With AM05+SOC, we obtain for CsCl-type SiRu (+1.6% biaxial strain in the (001) plane, other dimensions held) an electronic density of states near the Fermi level (within about 0.2 eV) of 0.122 states/eV per atom, an energy difference ΔE with respect to the unstrained lattice of 13.05 meV per atom and an average in-plane stress (σ_xx + σ_yy)/2 (tensile > 0) of 10.38 GPa.
Calculations on YCo₂Ge₂ in I4/mmm, No. 139 with PBEsol yield an electronic density of states near the Fermi level (within about 0.2 eV) of 0.627 states/eV per atom.